DFT results

When undoped LiCl (phase not stated) is measured, the band gap is 9.4 eV (minimum gap). According to HSE06+SOC, a neutral H interstitial in LiCl (P6_3/mmc, #194) (supercell of 48 atoms) (remark: doubtful) has a calculated widest gap near the Fermi level of 3.507 eV.
According to r²SCAN50, Cl replacing O in Ba3NiN2O (P4/mmm, #123) (substituted fraction x = 1/4) (remark: doubtful: the moment doesn't fit the electron count, so bands are partly filled on this k-mesh) has a calculated widest gap near the Fermi level of 2.697 eV, a calculated gap between filled and empty levels of 0.000 eV, a net spin moment of the cell of 8 μB and a largest spin moment on one atom of 1.474 μB.
According to r2SCAN, Bi replacing Te in CuAlSTe (Cc, #9) (substituted fraction x = 1/8) has a calculated widest gap near the Fermi level of 1.264 eV and a calculated gap between filled and empty levels of 0.304 eV.
At the PBEsol level, a neutral P monovacancy in SrCaPI (R3m, #160) (supercell of 28 atoms) shows a calculated widest gap near the Fermi level of 0.839 eV and a calculated gap between filled and empty levels of 0.000 eV.